Cs₆Rb₃Al₃H₄F₁₄ [Immm] was studied in an optimally tuned hybrid (PBE-based), where its tuned share of exact exchange at short range equals 44.6 % and its spread of the Wannier function that it's tuned on equals 5.50 Å².
MgZnAl₄O₈ [Pmma] was studied in an optimally tuned hybrid (PBE-based), where its tuned share of exact exchange at short range equals 36.0 % and its spread of the Wannier function that it's tuned on equals 0.86 Å².
Cu₂MgSiSe₃S [Cm] was studied in an optimally tuned hybrid (PBE-based), where its tuned share of exact exchange at short range equals 26.0 % and its spread of the Wannier function that it's tuned on equals 3.60 Å².
Ba2PbTiO6 [Cm] was studied in an optimally tuned hybrid (PBE-based), where its tuned share of exact exchange at short range equals 19.9 % and its spread of the Wannier function that it's tuned on equals 1.50 Å².
Within an optimally tuned hybrid (PBE-based), Sr₈Hf₃Ge₅O₂₄ [Pm-3m] is found to have a tuned share of exact exchange at short range of 26.7 % and a spread of the Wannier function that it's tuned on of 1.09 Å².
BaAg₂GeS₄ [I-42m] was studied in an optimally tuned hybrid (PBE-based), where its tuned share of exact exchange at short range equals 28.3 % and its spread of the Wannier function that it's tuned on equals 2.41 Å².
Within an optimally tuned hybrid (PBE-based), AcWO₄Cl [P2₁/c] is found to have a tuned share of exact exchange at short range of 46.7 % and a spread of the Wannier function that it's tuned on of 1.50 Å².
Ag₂HgSI₂ [Cmc2₁] was studied in an optimally tuned hybrid (PBE-based), where its tuned share of exact exchange at short range equals 40.8 % and its spread of the Wannier function that it's tuned on equals 2.77 Å².
BaSc₂Te₄ [Cmcm] was studied in an optimally tuned hybrid (PBE-based), where its tuned share of exact exchange at short range equals 32.3 % and its spread of the Wannier function that it's tuned on equals 3.65 Å².
Within an optimally tuned hybrid (PBE-based), Li₄GeSe₄ [Pnma] is found to have a tuned share of exact exchange at short range of 38.8 % and a spread of the Wannier function that it's tuned on of 2.18 Å².
Within an optimally tuned hybrid (PBE-based), KWO₃F [P2₁/m] is found to have a tuned share of exact exchange at short range of 24.9 % and a spread of the Wannier function that it's tuned on of 1.07 Å².
Within an optimally tuned hybrid (PBE-based), Sr₂B₅O₉(OH)·H₂O [P1] is found to have a tuned share of exact exchange at short range of 39.5 % and a spread of the Wannier function that it's tuned on of 0.96 Å².
Within an optimally tuned hybrid (PBE-based), GeSi3O8 [P3221] is found to have a tuned share of exact exchange at short range of 35.7 % and a spread of the Wannier function that it's tuned on of 1.36 Å².
Within an optimally tuned hybrid (PBE-based), lead selenite (PbSeO₃) [P2₁/m] is found to have a tuned share of exact exchange at short range of 23.1 % and a spread of the Wannier function that it's tuned on of 1.13 Å².
K₂HfO₃ [P6₃/mcm] was studied in an optimally tuned hybrid (PBE-based), where its tuned share of exact exchange at short range equals 27.6 % and its spread of the Wannier function that it's tuned on equals 1.26 Å².
gallium(III) telluride (Ga₂Te₃) [Cc] was studied in an optimally tuned hybrid (PBE-based), where its tuned share of exact exchange at short range equals 31.0 % and its spread of the Wannier function that it's tuned on equals 3.34 Å².
Mg₂HfTiN₄ [C2/c] was studied in an optimally tuned hybrid (PBE-based), where its tuned share of exact exchange at short range equals 16.5 % and its spread of the Wannier function that it's tuned on equals 1.72 Å².
Within an optimally tuned hybrid (PBE-based), Pb₃MgSe₄ [R-3m] is found to have a tuned share of exact exchange at short range of 23.5 % and a spread of the Wannier function that it's tuned on of 5.03 Å².
Within an optimally tuned hybrid (PBE-based), Cs2VSbSeS4 [Pnma] is found to have a tuned share of exact exchange at short range of 34.3 % and a spread of the Wannier function that it's tuned on of 2.78 Å².
Within an optimally tuned hybrid (PBE-based), CsCuHfSe₃ [Cmcm] is found to have a tuned share of exact exchange at short range of 31.9 % and a spread of the Wannier function that it's tuned on of 2.93 Å².
Within an optimally tuned hybrid (PBE-based), RbAlTiO4 [P-1] is found to have a tuned share of exact exchange at short range of 26.4 % and a spread of the Wannier function that it's tuned on of 1.23 Å².
AgHg2BS4 [Pmn21] was studied in an optimally tuned hybrid (PBE-based), where its tuned share of exact exchange at short range equals 24.1 % and its spread of the Wannier function that it's tuned on equals 2.26 Å².
Within an optimally tuned hybrid (PBE-based), Ge₂TeI₂ [R-3m] is found to have a tuned share of exact exchange at short range of 20.4 % and a spread of the Wannier function that it's tuned on of 5.88 Å².
Within an optimally tuned hybrid (PBE-based), Mg₇Ge₉O₂₄ [P2] is found to have a tuned share of exact exchange at short range of 30.5 % and a spread of the Wannier function that it's tuned on of 6.59 Å².
Cu3PS4 [Pmn21] was studied in an optimally tuned hybrid (PBE-based), where its tuned share of exact exchange at short range equals 24.4 % and its spread of the Wannier function that it's tuned on equals 3.27 Å².
(As₄SeS₂)(As₄S₃)₂ [Cm] was studied in an optimally tuned hybrid (PBE-based), where its tuned share of exact exchange at short range equals 31.4 % and its spread of the Wannier function that it's tuned on equals 4.11 Å².
beta-selenium dioxide [Pmc2₁] was studied in an optimally tuned hybrid (PBE-based), where its tuned share of exact exchange at short range equals 24.6 % and its spread of the Wannier function that it's tuned on equals 1.12 Å².
In2GaAlAs4 [I-4] was studied in an optimally tuned hybrid (PBE-based), where its tuned share of exact exchange at short range equals 26.4 % and its spread of the Wannier function that it's tuned on equals 3.79 Å².
Mg₂SeS [R-3m] was studied in an optimally tuned hybrid (PBE-based), where its tuned share of exact exchange at short range equals 37.1 % and its spread of the Wannier function that it's tuned on equals 2.26 Å².
Within an optimally tuned hybrid (PBE-based), CaHgO2 [R-3m] is found to have a tuned share of exact exchange at short range of 24.5 % and a spread of the Wannier function that it's tuned on of 1.04 Å².
Pt₃GeO₈ [C2/m] was studied in an optimally tuned hybrid (PBE-based), where its tuned share of exact exchange at short range equals 21.6 % and its spread of the Wannier function that it's tuned on equals 0.83 Å².
Within an optimally tuned hybrid (PBE-based), Ca₂Cd₁₅Al₂Si₆O₃₂ [P-1] is found to have a tuned share of exact exchange at short range of 29.1 % and a spread of the Wannier function that it's tuned on of 1.00 Å².